First-principles data

Si dangling bond (backed by two O and one Si) with added O near the interface of SiO2 on Si0.75Ge0.25(110) strained to Si, in the amorphous SiO2, 1.4 Å away from interface 1; HSE06 (remark: one site in one model; the site was built around H, so may be tight; a lower structure may be missing; the passivant also bonds to other atoms; not checked against measurements); passivation reaction energy (negative if exothermic) exchanging atoms with O2 molecules (Fermi level at mid-gap of Si0.75Ge0.25): -4.89 eV; passivation reaction energy (negative if exothermic) from H2O, releasing H2 (Fermi level at mid-gap of Si0.75Ge0.25): -2.27 eV
Si dangling bond with N_3 back-bonding and an added O, near the Si3N4/Al0.25Ga0.75N interface on the polar faces, Si3N4/Al0.25Ga0.75N interface #2 (N-polar, (000-1)), 1.0 Å on the amorphous Si3N4 side; HSE06 (remark: one site in one model; the site was built around H, so may be tight; a lower structure may be missing; the passivant also bonds to other atoms; its rebonding leaves an atom further out short of a bond; not checked against measurements); passivation reaction energy (negative if exothermic) exchanging atoms with O2 molecules (Fermi level at mid-gap of Al0.25Ga0.75N): -2.59 eV; passivation reaction energy (negative if exothermic) from H2O, releasing H2 (Fermi level at mid-gap of Al0.25Ga0.75N): 0.03 eV